DFT results

## bare Ir(111), N atom (bonded to C and W, and to Ir of the surface) of intact adsorbed W(NtBu)2(NMe2)2, coverage 0.63 per nm²
PBEsol ΔSCF on r2SCAN+rVV10 geometries results
remark: its lab check passed, but had no case like this
N 1s core-level binding energy (CLBE, Fermi-level reference, aligned to one measured peak): 397.73 eV

## adsorbate-free β-Si₃N₄(0001), surface N atom (bonded to 2 Si, and to 2 B of the adsorbate; 0.1 Å below the adsorbate-free surface's top heavy atom) beside reacted B2H6 (split into B2H5 (on N and Si) and H (on Si)), adsorbate coverage of 0.67 per nm²
r2SCAN ΔSCF on r2SCAN+rVV10 geometries results
remark: its lab check passed, but had no case like this; the surface is metastable, as it has a lower form; other products may be lower
N 1s BE (vs. E_vac of the adsorbate-free surface, one-point calibration to experiment): 404.82 eV
N 1s relative binding energy (substrate line set to zero): 2.19 eV
N 1s BE shift from the substrate line (initial-state part only): 1.96 eV
screening component of the substrate-referenced nitrogen 1s binding-energy shift: 0.23 eV

## adsorbate-free β-Ga₂O₃(010), N atom (bonded to 2 H and C, and to Ga of the surface; donating an H bond to O) of intact adsorbed aniline, adsorbate coverage of 0.73 per nm²
HSE06 ΔSCF on r2SCAN+rVV10 geometries results
remark: its lab check passed, but had no case like this; the surface is metastable, as it has a lower form
N 1s BE (vs. E_vac of the adsorbate-free surface, one-point calibration to experiment): 406.24 eV

## clean W(110), N atom (bonded to 2 N, and to W of the surface) of intact adsorbed benzotriazole, adsorbate coverage of 0.88 per nm²
r2SCAN ΔSCF on r2SCAN+rVV10 geometries results
remark: its lab check passed, but had no case like this
N 1s core-level binding energy (CLBE, Fermi-level reference, aligned to one measured peak): 399.13 eV

## a-SiO₂-coated a-InGaZnO₄ (model structure 2), added N atom (bonded to 1 Si at 1.68 Å, 1 Zn at 1.91 Å and 1 In at 2.03 Å; 0.6 Å into the amorphous InGaZnO4 from the interface) at an O vacancy with 2 N in place of 2 O beside it (charge 0; 1.3 Å into the amorphous InGaZnO4 from the interface) in a stack
r2SCAN ΔSCF on HSE06 geometries results
remark: atoms' shifts narrowly missed their lab check; one small model of the interface; includes a wider rearrangement of the stack; atoms move off their sites
XPS binding energy of N 1s from the valence-band edge of amorphous InGaZnO₄, with single-line calibration to experiment: 394.60 eV

## clean (110) surface of InP, N atom (in C2H6N; bonded to 2 C, and to P of the surface) of reacted Sn(NMe2)4 (split into C6H18N3Sn (on In) and C2H6N (on P)), adsorbate coverage of 0.68 per nm²
PBEsol ΔSCF on r2SCAN+rVV10 geometries results
remark: its lab check passed, but had no case like this; other products may be lower
N 1s BE (vs. E_vac of the adsorbate-free surface, one-point calibration to experiment): 403.85 eV

## (001)-oriented monoclinic HfO₂ after surface hydroxylation (7.6 × 10¹⁴ OH/cm² in bridging sites), N atom (bonded to 2 C and Hf; one of 2 alike) of intact adsorbed HfCp(NMe2)3, adsorbate coverage of 0.95 per nm²
PBEsol ΔSCF on r2SCAN+rVV10 geometries results
remark: its lab check passed, but had no case like this; partly dissociated, with a bond stretched by over 18%; at best metastable, as a reacted form is lower
N 1s BE (vs. E_vac of the adsorbate-free surface, one-point calibration to experiment): 402.64 eV

## bare cubic TaN(100), distorted, surface N atom (bonded to 4 Ta, and to Si of the adsorbate; 0.2 Å above the adsorbate-free surface's top heavy atom) beside intact adsorbed SiH(NMe2)3, coverage 0.65 per nm²
PBEsol ΔSCF on r2SCAN+rVV10 geometries results
remark: its lab check passed, but had no case like this; the thin slab distorts; the surface is metastable, as it has a lower form; the slab is probably too thin, so it may be 0.4 eV off
N 1s core-level binding energy (CLBE, Fermi-level reference, aligned to one measured peak): 398.25 eV
N 1s relative binding energy (substrate line set to zero): -0.39 eV

## a-Al₂O₃ between two TiN(001) contacts, N atom (bonded to 1 H at 1.04 Å and 3 Ti at 2.14 to 2.16 Å; bonded to the added H; 4.2 Å into the electrode from the electrode's other outer plane) at interstitial H (3.6 Å into the electrode from the electrode's outer plane) in a stack
PBEsol ΔSCF on r2SCAN geometries results
remark: atoms' shifts narrowly missed their lab check; one small model of the interface; the stack has a lower, rebuilt form
N 1s XPS peak position in binding energy (EF = 0, calibrated to one measured peak): 398.08 eV
N 1s core-level shift (CLS) referenced to the mean binding energy within the electrode in the absence of the defect: 0.71 eV
N 1s binding energy shift due to initial-state effects, relative to the line averaged over the electrode interior before the defect is introduced: 0.43 eV
ΔEB(N 1s), final-state component, with zero at the mean line inside the electrode of the defect-free stack: 0.28 eV

## clean Pd(111), N atom (in C6H18N3Ti; bonded to 2 C and Ti, and to Pd of the surface; one of 2 alike) of the adsorbed product of the step Ti(NMe2)4 → Ti(NMe2)3* + NMe2*, adsorbate coverage of 0.95 per nm²
r2SCAN ΔSCF on r2SCAN+rVV10 geometries results
remark: its lab check passed, but had no case like this; the product may have lower forms
N 1s core-level binding energy (CLBE, Fermi-level reference, aligned to one measured peak): 398.08 eV

## ZnO(0001) (wurtzite, hydroxylated, 5.6 bridging OH/nm²), N atom (in C4H12GaN2; bonded to 2 C and Ga, and to Zn of the surface) of the adsorbed product of the step O-H* + Ga(NMe2)3 → O-Ga(NMe2)2* + HNMe2, adsorbate coverage of 0.92 per nm²
r2SCAN ΔSCF on r2SCAN+rVV10 geometries results
remark: its lab check passed, but had no case like this; the slab has an unscreened polarization field; the slab's own field lowers the top's lines by roughly 0.2 eV against the substrate's; the product may have lower forms
N 1s BE (vs. E_vac of the adsorbate-free surface, one-point calibration to experiment): 401.66 eV

## amorphous Al₂O₃ bearing 7.2 OH groups per square nanometer, N atom (in NH; bonded to H, and to O of the surface; accepting an H bond from O) of reacted atomic N (turned into NH (with H from the slab, on O)), adsorbate coverage of 0.90 per nm²
r2SCAN ΔSCF on r2SCAN+rVV10 geometries results
remark: its lab check passed, but had no case like this; one small patch, and a learned potential made the glass; the surface is metastable, as it has a lower form; other products may be lower; less sure, as electrons probably drifted into a level that the hole pulls down; about the mean of a spin-split line
N 1s BE (vs. E_vac of the adsorbate-free surface, one-point calibration to experiment): 405.27 eV